Computed values

Janus SnSSe (P3m1, No. 156); MACE-MPA-0+D3(BJ) (machine-learned potential); ΔE (vs. Cc phase) -94.19 meV per atom
zinc-blende SiGe (F-43m); DFT-PBE; ΔE (vs. Cc phase) 10.32 meV per atom